DFT results

DB_In (back bonds to 2 As + 1 O) near the Al₂O₃/InAs interface on the In-terminated (001) face of InAs, 0.7 Å into the InAs from interface 2, the lower cation-terminated (001) face of InAs against Al2O3, total charge +1, reaction: In-H → bare In + H in a nearby bond
functional: HISS
remark: one path at one site in one model; the atom ends bonded to another, not bare; may include a change elsewhere in the stack; not checked against measurements
final-state energy relative to the neutral passivated site and a hole at the valence-band top of InAs: -0.37 eV